r2SCAN run on V_N–2F complex near the SiO₂/GaN(11̄00) interface, GaN side of interface 1, d = 0.5 Å (remark: one site in one model; includes a wider rearrangement of the stack; the carrier is trapped on other atoms nearby; its depth differs with its charge; not checked against measurements) finished: binding energy relative to 2 free F atoms (positive if bound), Fermi level at the CBM of GaN = 10.23 eV